Q: What does MACE-MPA-0 (machine-learned potential) give for ordered In<sub>0.25</sub>Al<sub>0.75</sub>P<sub>0.25</sub>Sb<sub>0.75</sub> (Pmm2)?
A: The lowest zone-center optical phonon frequency (negative if imaginary) is 44.89 cm^-1.

Task: estimate the PET-OMat-S (machine-learned potential) result for Nb<sub>5</sub>MoSn<sub>2</sub> intermetallic (P-4m2).
Answer: lowest zone-center optical phonon frequency (negative if imaginary) 91.30 cm^-1

Q: What does optPBE-vdW give for TiAl<sub>3</sub>Cu<sub>12</sub> intermetallic (Fmm2)?
A: The DOS near E<sub>F</sub> (about ±0.4 eV) is 0.320 states/eV per atom.

Task: estimate the PET-OMat-S (machine-learned potential) result for Ir<sub>4</sub>CuPd<sub>3</sub> intermetallic (Fmm2).
Answer: lowest zone-center optical phonon frequency (negative if imaginary) 93.25 cm^-1

Q: What does PBEsol give for TiV<sub>2</sub>TaSi<sub>4</sub> (titanium vanadium tantalum silicide) (Pmm2)?
A: The average volume per atom is 14.0 Å³/atom.

Task: estimate the PET-OMat-S (machine-learned potential) result for Rh<sub>5</sub>GaAs (rhodium gallium arsenide) (P4/mmm).
Answer: average volume per atom 14.9 Å³/atom

Q: What does PET-OMat-S (machine-learned potential) give for Al<sub>5</sub>N<sub>2</sub>P<sub>2</sub>Bi (I-4m2)?
A: The lowest zone-center optical phonon frequency (negative if imaginary) is 43.98 cm^-1.

Q: What does MVS give for pyrite-type TiO2 (Pa-3)?
A: The electron effective mass m* is 0.83 m_0.
Experiment gives TiO2 (anatase, I41/amd) an electron mass of 1 m_e (smallest effective mass, slightly oxygen-deficient).

Task: estimate the PET-OMat-S (machine-learned potential) result for Be<sub>3</sub>HgZn<sub>3</sub>S<sub>7</sub> (beryllium mercury zinc sulfide) (R3m).
Answer: formation energy per atom -0.75 eV per atom

Task: estimate the MACE-MPA-0 (machine-learned potential) result for ordered In<sub>1.5</sub>Al<sub>0.5</sub>NAs (P3m1).
Answer: average volume per atom 20.6 Å³/atom

Q: What does MS1 give for Be2Ag4SiGeTe8 (Amm2)?
A: The calculated E<sub>gap</sub> is 0.00 eV.

Q: What does PBEsol give for Au<sub>7</sub>Cu<sub>2</sub> intermetallic (C2/m)?
A: The average volume per atom is 15.9 Å³/atom.

Q: What does DD-r2SCANH give for C<sub>6</sub>H<sub>10</sub>INO<sub>2</sub> (P-1) (at 2 GPa)?
A: The calculated E<sub>gap</sub> is 6.40 eV.

Task: estimate the r2SCAN result for NbMoPtAl5 (Pmm2).
Answer: DOS near E<sub>F</sub> (about ±0.2 eV) 0.404 states/eV per atom

Q: What does SCAN+rVV10 give for Sn2ZnSb2 (P3m1)?
A: The DOS near E<sub>F</sub> (about ±0.2 eV) is 0.430 states/eV per atom.

Q: What does SevenNet-0 (machine-learned potential) give for TaRuNi<sub>4</sub> intermetallic (F-43m)?
A: The formation energy per atom is -0.23 eV per atom.